According to HSE06, the Zn interstitial in beta-Si3N4 [P63/m] (neutral) has a nearest-neighbor Zn–N distance (3 N atoms) of 2.56 angstrom and a nearest-neighbor Zn–Si distance (3 Si atoms) of 2.71 angstrom.